Computed values

## Mo4IrPt2Ni (space group Amm2, no. 38)
MACE-MPA-0 (machine-learned potential) results
cell volume per atom: 15 Å³/atom

## Pt5PbGe (space group P4/mmm, no. 123)
HSE06 hybrid DFT results
cell volume per atom: 17 Å³/atom